{"formula": "hydroxylated monoclinic HfO2(-111), with 2.3 terminal OH and 2.3 bridging OH per nm²", "case": "O atom (in C5H6HfO; bonded to H and Hf, and to Hf of the surface) of the adsorbed product of the step (O)2Hf(C5H5)(NMe2)* + H2O → (O)2Hf(C5H5)(OH)* + HNMe2 (earlier: HfCp(NMe2)3 binds at O-H and loses NMe2 as HNMe2, then the grafted group loses NMe2 as HNMe2 to another O-H), coverage 0.76 per nm²", "xc": "HSE06 ΔSCF on r²SCAN+rVV10 geometries", "remark": "not checked against measurements; the product may have lower forms", "ΔBE(O 1s) vs. gas-phase H2O (reference O bonded to 2 H) [eV]": -3.36}
{"formula": "amorphous oxide of Ga and Zn in the atomic ratio 1:1", "case": "O atom (neighbours Ga at 1.85 Å (which has 4 O), Ga at 1.88 Å (4 O), Zn at 1.94 Å (4 O)), non-defective cell, melt-quench realization 1", "xc": "LAK ΔSCF on r²SCAN geometries", "remark": "not checked against measurements; a learned potential made the glass", "XPS chemical shift ΔE_b of the O 1s level relative to its mean in the defect-free film [eV]": 0.22}